Computed values

Task: estimate the r2SCAN+rVV10 result for one Ar atom in Zr$_2$Al$_2$O$_7$ in non-crystalline form (remark: not checked against measurements; a learned potential made the glass).
Answer: solution energy E$_{sol}$ at the lowest-energy site (gas-phase reference, negative = bound, median over 5 simulation cells) 1.29 eV and ΔE$_{sol}$ with ZPE (most stable site, relative to the free gas, < 0 if bound, median of 5 cells) 1.32 eV